At the HISS level, a tetragonal NbNi2Al(110) slab in P4/mmm (17.6 Å thick film) shows a DOS within ~0.2 eV of EF of 0.470 states/eV per atom.
At the MACE-MPA-0 (machine-learned potential) level, an orthorhombic Ag2ClBr(100) slab in Fmm2 (11.2 Å thick film) shows a surface energy γ of 0.06 J/m2.